First-principles data

When the reactant complex of the gas-phase oxidative addition Mo(CH2CHCH2)Cp(CO) + CH4 → MoH(CH2CHCH2)(CH3)Cp(CO) (total electron spin 0) is calculated with PW6B95-D3(BJ)//ωB97X-D3(BJ) (remark: not checked against measurements), the H(298 K) − ΣH(free reactants, 298 K) is -25.2 kJ/mol. We ran TASK on a missing oxygen atom near the interface of o-Hf0.5Zr0.5O2(100) on a-Al2O3 (3-coordinated site (all Al) in amorphous Al2O3, 1.3 Å away from interface 1) (remark: one site in one model; includes a wider rearrangement of the stack; not converged with the cell's size; a lower structure may be missing; the same calculation in HSE06 missed its lab check) and found that its defect effective U parameter centered on charge state +1 is -0.06 eV. We ran HISS on mercury incorporated on the tin sublattice (Hg_Sn) in rutile tin(IV) oxide (net magnetization 2 μB (q = 0), 1 μB (q = -1)) (remark: such values missed their lab check) and found that its vertical emission energy for radiative capture of an electron by the defect in charge state 0 is 1.16 eV, its vertical photoionisation energy for electron release from charge state -1 is 2.89 eV, its Eem for hole capture at q = -1 (vertical, if radiative) is 1.16 eV and its vertical valence-band-to-defect transition energy, initial charge 0 is 2.89 eV. When H2* → 2 H* on Al/Rh-terminated RhAl(110) with 6.9 Cl atoms per nm² preadsorbed (surface cell area 1.01 nm²) is calculated with optB88-vdW//rev-vdW-DF2 (remark: not checked against measurements), the reaction energy for separately adsorbed reactants and products is -0.22 eV. When the proton-transfer transition state of the gas-phase ligand exchange Ga(CH3)3 + HN(CH3)2 → Ga(N(CH3)2)(CH3)2 + CH4 (along the singlet reaction coordinate) is calculated with ωB97X-D3(BJ), the r(H–C) for the bond being formed is 1.40 Å and the Mayer bond index for the forming H-C bond is 0.51. We ran r2SCAN on HfSi2 (hafnium disilicide) (Cmcm) (C49-type, c < a < b, shear on the (100) plane in the [001] direction, all other stresses relaxed) and found that its minimum phonon frequency over q-points commensurate with a small supercell at a shear strain of 7% (excluding acoustic modes at Γ, imaginary given as negative) is 2.89 THz and its minimum phonon frequency over q-points commensurate with a small supercell at a shear strain of 10.5% (excluding acoustic modes at Γ, imaginary given as negative) is 2.56 THz. When gallium-doped Hf0.25Zr0.75O2 in the polar Pca2_1 phase, Ga on 6.25% of cation sites with compensating V_O on 1.56% of O sites (unstressed, one Zr23Hf7Ga2O63 special quasi-random structure, single-domain, long axis labelled 1, positive 3 along the polarization relative to the fluorite parent phase) is calculated with PBEsol (remark: not checked against measurements), the piezoelectric tensor component e33 is -1.18 C m⁻², the piezoelectric tensor component e31 is -1.19 C m⁻², the piezoelectric tensor component e32 is -1.66 C m⁻², the piezoelectric tensor component e15 is -0.22 C m⁻² and the piezoelectric tensor component e24 is 1.00 C m⁻². We ran collision-limit rate theory on ωB97M-V//ωB97X-D3(BJ) on the gas-phase ligand exchange ScCp2Cl + Al(CH3)3 → Sc(CH3)CpCl + Al(CH3)2Cp (remark: not checked against measurements; no saddle was found, and the real rate may be far lower) and found that its upper bound on log₁₀(k∞/k_coll) at 100 °C is -19.1, its upper bound on log₁₀(k∞/k_coll) at 200 °C is -14.9, its upper bound on log₁₀(k∞/k_coll) at 300 °C is -12.1 and its upper bound on log₁₀(k∞/k_coll) at 400 °C is -10.2. When an O atom (bonded to 4 Zn; 2.94 Å from the defect) at an O vacancy (charge +2; the missing O was bonded to 1 Ga and 2 Zn; nearest metals Zn at 2.3 Å, Zn at 2.6 Å, Ga at 2.9 Å, Zn at 3.1 Å and Zn at 3.1 Å) in amorphous Ga-Zn oxide (Ga:Zn = 1:2) is calculated with HSE06 on r2SCAN geometries (remark: such values missed their lab check; a learned potential made the glass), the C_Q(¹⁷O) is 1.39 MHz. When interfacial diffusion of Co at the Rh(111)/β-Si3N4(0001) coincidence interface (commensurate 25:3 interface supercell, rotated 30°, Si3N4 strained 2%/2%) is calculated with PBEsol (remark: the same calculation in r2SCAN missed its lab check; an idealized interface), the Q along [-101] (formation + migration) is 2.67 eV, the Q along [1-21] (formation + migration) is 2.67 eV, the minimum activation energy over directions, referenced to bulk diffusion is -1.12 eV and the activation energy in the easiest direction minus the bulk value, plus the segregation energy is -1.39 eV. We ran r2SCAN on Si on Hf's site next to Ta on Hf's site in monoclinic HfO2 (P21/c) (charge -1) (remark: such values missed their lab check) and found that its initial-state O 1s BE shift vs. pristine bulk (one atom at 1.4 Å from the defect center, lower-valued of 2 distinct environments there) is -0.40 eV, its initial-state O 1s core-level binding energy shift relative to the pristine crystal for an atom 1.4 Å from the defect center (higher value of 2 inequivalent site types at that distance) is -0.33 eV, its initial-state O 1s BE shift vs. pristine bulk (one atom, 2.6 Å from defect center) is -0.03 eV, its ΔEB(O 1s) relative to the perfect crystal (initial state, mean of 2 atoms 3.0 Å from the defect centre) is -0.04 eV, its initial-state O 1s BE shift vs. pristine bulk (one atom at 3.1 Å from the defect center, lower-valued of 2 distinct environments there) is -0.14 eV and its initial-state O 1s core-level binding energy shift relative to the pristine crystal for an atom 3.1 Å from the defect center (higher value of 2 inequivalent site types at that distance) is 0.08 eV. We ran LAK on r2SCAN geometries on a Ga atom (bonded to 5 O at 1.85 to 2.06 Å) in amorphous In-Ga-Zn-O (In:Ga:Zn = 1:4:1) (defect-free quenched configuration #8) (remark: such values missed their lab check; a learned potential made the glass) and found that its ⁷¹Ga quadrupole coupling C_Q (eQV_zz/h) is -20.5 MHz. We ran r2SCAN+rVV10 on an unsupported (100) nanosheet comprising 6 cationic layers of orthorhombic Pca21-ZrO2 (polar axis [001], bare (1×2) slab, 1 Be on Zr sites and 1 oxygen vacancy per 51 Å², dopants in the topmost cation layer) (remark: not checked against measurements; the k-mesh can miss a band edge) and found that its IP (surface near the dopants) is 7.44 eV, its ionization energy at the surface far from the dopants is 7.36 eV, its electron affinity (EA) at the face closest to the dopants is 3.64 eV, its far-side electron affinity is 3.56 eV and its theoretical band gap (counting any surface states) is 3.80 eV. We ran optB88-vdW//rev-vdW-DF2 on the surface reaction Si3H8(ads) → SiH3SiH2SiH2(ads) + H(ads) on Co/Si-terminated CoSi(100) with 13.7 Si adatoms per nm² (surface cell area 1.17 nm²) (remark: the same calculation in rev-vdW-DF2 missed its lab check on clean surfaces' barriers) and found that its forward barrier Ea,fwd, referenced to the adsorbed reactant is 0.77 eV, its reverse activation energy relative to the separately adsorbed products is 1.83 eV and its energy of the activated complex relative to the reactant in the gas phase is 0.08 eV. We ran r2SCAN on HSE06 geometries on Zn on Si's site in 3C-SiC (F-43m) (3C polytype, charge -1, spin 1/2, about C3v symmetry, nucleus: C with 4 Si at 1.87 to 1.90 Å, 6.35 Å from the atom with the most spin, mean of 3 alike) (remark: in a test radical the isotropic part was over 25% off the all-electron value) and found that its isotropic ¹³C hyperfine coupling constant is 4.87 MHz and its b(¹³C) (where A∥ = a + 2b) is 1.46 MHz. When an O atom (neighbours Ga at 1.86 Å (which has 4 O), Zn at 2.05 Å (4 O), In at 2.18 Å (6 O), In at 2.36 Å (6 O); 2.58 Å from the defect) at an O vacancy (charge 0; the missing O was bonded to 1 In, 2 Ga and 1 Zn; nearest metals In at 1.2 Å, Ga at 1.7 Å, Ga at 2.3 Å, Zn at 2.6 Å and In at 3.6 Å) in amorphous InGaZnO4 (cooled at 270 K/ps) is calculated with r2SCAN with half a core hole (remark: such values missed their lab check; a learned potential made the glass), the oxygen K-edge absorption threshold shift ΔE relative to the same atom in the absence of the defect is -0.15 eV and the centre-of-gravity shift of the O K-edge absorption spectrum with respect to the same atom in the defect-free cell is -0.32 eV. We ran r2SCAN+rVV10 on the etch step (*Si)(*SiH)2Si• + BCl3(g) → (*Si)(*SiH)2SiCl + BCl2(g) (the dangling bond taking Cl from BCl3) on H-covered Si(110) with one adatom bound to each topmost Si (1.25 nm² surface cell) (remark: so low a frequency is only rough) and found that its lower limit of the transition-state imaginary vibrational frequency is 173 1/cm. We ran r2SCAN on a near-interface H_i at the GaN(1-100)/SiO2 interface (1.9 Å into the amorphous SiO2 from interface 2, bonded to 1 O at charge +1, bonded to 1 Si at charge -1, Fermi level at the VBM of GaN, against H2 molecules) (remark: one site in one model; its depth differs with its charge; not checked against measurements) and found that its ΔEf, charge state -1 is 3.10 eV. We ran r2SCAN-D4/SMD//B3LYP-D4 on the aqueous cleavage of the Si-N bond of Si(NH2)2(OH)-N(SiH3)2 (a cluster model of silicon nitride) by H2PO4⁻ (3 further explicit waters, etchant at 1 mol/L, an alternative to the lowest path found, associative path) (remark: this method missed its lab check; ωB97M-V's Si-N barriers are far below those from measured etch rates) and found that its Gibbs free energy of activation ΔG‡ at 25 °C for the greatest climb from the reactants or any previously reached minimum is 28.2 kJ/mol. We ran PBEsol on rescaled r2SCAN geometries on diffusion of interstitial boron in NbAl3 (niobium trialuminide) (I4/mmm) (remark: not checked against measurements) and found that its 3D migration energy barrier Em without zero-point correction is 2.38 eV and its 3D diffusion barrier with r2SCAN zero-point correction is 2.33 eV. When a single CuInP2S6-type layer of CuInP2Se6 (at -4% biaxial strain, relaxed from a polar start, dipole pointing down) is calculated with r2SCAN+rVV10 (remark: not checked against measurements; it has no polar well), the lattice constant a is 6.159 Å, the geometric thickness (between the outermost planes of atomic centers) is 3.49 Å, the electrostatic potential difference (top vacuum minus bottom vacuum) is -0.008 V and the average in-plane 2D stress σ_2D, tensile positive is -3.24 N/m. We ran r2SCAN+rVV10 on a bilayer of SnSSe (S-Sn-Se from the bottom) with its upper layer shifted 1/6 of the cell's long diagonal from AbC CbA stacking (sites lettered from the bottom, anions in capitals, AbC AcB is at 1/3) (remark: not checked against measurements) and found that its E_tot − E_tot(AbC AcB stacking) is 49.64 meV per unit cell, its interlayer distance between facing atomic planes is 3.536 Å and its electrostatic potential jump from the vacuum below to the vacuum above is 594.7 mV. When TaSi2 (tantalum disilicide) (P6222) (C40 structure, (0001)[-12-10] shear, all other stress components relaxed) is calculated with RPBE, the true shear stress at a shear strain of 1.4% is 1.86 GPa, the true shear stress at a shear strain of 3.5% is 4.62 GPa, the true shear stress at a shear strain of 7% is 9.05 GPa, the true shear stress at a shear strain of 10.5% is 13.1 GPa, the true shear stress at a shear strain of 14% is 16.4 GPa and the true shear stress at a shear strain of 17.5% is 18.7 GPa. We ran r2SCAN on oxygen incorporated on the nitrogen sublattice neighboring silicon incorporated on the boron sublattice (O_N–Si_B) in cubic boron nitride (charge 0, Cs symmetry, atom: the defect's Si, with 1 O, 3 N and 1 B as neighbours) and found that its single-atom spring constant k_max along the stiffest direction with all other atoms clamped is 46.0 eV/Å², its on-site IFC (intermediate axis, other atoms fixed) is 42.9 eV/Å² and its minimum principal value of the onsite force-constant tensor Φii (all other atoms clamped) is 25.6 eV/Å².